Computed values

At the DFT-LDA level, the (010) surface of WIrO4 in Cmmm (6.6 Å film) shows a surface formation energy of 1.44 J m⁻². According to DFT (PBE), the (110) facet of HfPdBi in I4mm, #107 (thickness t = 9.6 Å) has a surface formation energy of 0.96 J m⁻². At the PET-OMAD-S (machine-learned potential) level, ordered Li2ScTa0.5Nb0.5S4 in C2/m, #12 (remark: doubtful: the cell and its end members may not have kept one structure) shows a mixing enthalpy with respect to P2/m Li2ScTaS4 and P2/m Li2ScNbS4 of -1.236 meV/atom. According to DFT (PBEsol), a neutral native N interstitial in Hf5ZrN6 in P2/m, #10 (vs. pure elements, 24 atoms/cell) (remark: doubtful) has a defect formation enthalpy ΔH_f of 3.00 eV.